DFT results

Compound  Symmetry  Functional  Re(ε) at 633 nm  Optical dielectric constant (imaginary part, 633 nm)
Mg3Ir  P63/mmc  r²SCAN  -2.6  17
W3MoTe2Se2S4  P3m1  r2SCAN+rVV10  17  7.8
Pd5AuAs  P4/mmm  r²SCAN  -4.7  18
YScBiTe  R3m  r2SCAN+rVV10  8.0  12
Ba3Zn3In8  Immm  r²SCAN  -10  27
Ca2RuCu3Ga4  P-4m2  r²SCAN  -13  19
ZrPd9Te2  P4/mmm  r²SCAN  6.1  23
Nb2Pd4Au3  C2/m  r²SCAN  8.9  25
Sc2Cr2C3  C2/m  r²SCAN  7.7  18
Zr4AgAu3  P4mm  r²SCAN  11  23
Sr6Zn5Ga  Cmmm  r²SCAN  -8.2  12
Cu5Si2S7  Cc  r²SCAN  6.7  0.63